{"formula": "Mo3Nb2Hf3C4", "sg": "P3m1, No. 156", "xc": "DFT-LDA", "remark": "doubtful: it includes the strain energy of another functional's geometry", "formation energy [eV per atom]": -0.24}